Simulation summary

HSE06@PBE gives a freestanding sheet of PbSnO2 in #99 (3 layers) a calculated smallest direct gap of 0.986 eV.

GGA-PBE predicts that the point defect Li_{i} (q = 0) in SrIn2P2 in #194 (30-atom cell) has a largest shift of a host atom of 0.113 Å.

SevenNet-l3i5+D3(BJ) (machine-learned potential) predicts that H16AsP3F4 in Cm has a volume of 20.0 Å³/atom.

GGA-PBE gives the (101) β-Sn surface in #141 (11.3 Å film) a mean distance to the nearest neighbour of 2.973 Å, a distance between the film's outermost nuclei of 8.490 Å and a shortest distance between two atoms of 2.964 Å.

LDA predicts that the (10-10) Mn3Pt surface in #194 (8.9 Å film) (remark: doubtful) has a mean distance to the nearest neighbour of 2.328 Å, a distance between the film's outermost nuclei of 7.213 Å and a shortest distance between two atoms of 2.234 Å.

PBE0@PBE gives the (110) GeSiO4 surface in #109 (4.3 Å film) a calculated smallest direct gap of 5.789 eV.

GGA-PBEsol gives the point defect F_{O} in tetragonal BaO2 (10% F) (remark: doubtful: the moment doesn't fit the electron count, so bands are partly filled on this k-mesh) a net spin moment of the cell of 0.840 μB and a largest spin moment on one atom of 0.543 μB.

LDA gives the (110) Fe2Ni surface in #67 (5.8 Å film) a net magnetic moment of 1.94 μB/atom.